DFT results

Calculations on a free-standing (101)-oriented film of polar orthorhombic HfO2 (Pmn21, 6 cation layers thick) ((hkl) referred to 3.4 × 5.1 × 3.8 Å, 1 H2O adsorbed on either face per 26 Å² cell, faces denoted by the polarization sense as cut) with r²SCAN+rVV10 (remark: not checked against measurements; the film left that phase as it relaxed, and what it became depends on the search) yield a layer-averaged bond length for cation layer 1 (layer 1 at the positive polar face) of 2.082 Å, a layer-averaged bond length for cation layer 2 (layer 1 at the positive polar face) of 2.130 Å, a layer-averaged bond length for cation layer 3 (layer 1 at the positive polar face) of 2.142 Å, a layer-averaged bond length for cation layer 4 (layer 1 at the positive polar face) of 2.142 Å, a layer-averaged bond length for cation layer 5 (layer 1 at the positive polar face) of 2.137 Å and a layer-averaged bond length for cation layer 6 (layer 1 at the positive polar face) of 2.115 Å.
Calculations on a slab model of the orthorhombic Pca21 Hf0.5Zr0.5O2 (111) surface (free-standing, 10 cation layers) (Ps along c, interleaved Hf and Zr atomic layers, each surface carrying 4 H2O and the positive one donating 1 H⁺ to the negative one, counts per 45 Å² cell) with r²SCAN+rVV10 (remark: not checked against measurements) yield a layer-averaged bond length for cation layer 1 (layer 1 at the positive polar face) of 2.163 Å, a layer-averaged bond length for cation layer 2 (layer 1 at the positive polar face) of 2.142 Å, a layer-averaged bond length for cation layer 3 (layer 1 at the positive polar face) of 2.140 Å, a layer-averaged bond length for cation layer 4 (layer 1 at the positive polar face) of 2.140 Å, a layer-averaged bond length for cation layer 5 (layer 1 at the positive polar face) of 2.140 Å and a layer-averaged bond length for cation layer 6 (layer 1 at the positive polar face) of 2.140 Å.
Calculations on the 2-cation-layer free-standing (0001) slab of hexagonal wurtzite AlN (P63mc) ((2×2) surface cell, OH⁻ on the positive face and H⁺ on the negative face, 3 of each added per 33 Å²) with r²SCAN+rVV10 (remark: not checked against measurements; it may have no barrier to the lower form; only metastable) yield a layer-averaged bond length for cation layer 1 (layer 1 at the positive polar face) of 1.879 Å and a layer-averaged bond length for cation layer 2 (layer 1 at the positive polar face) of 1.878 Å.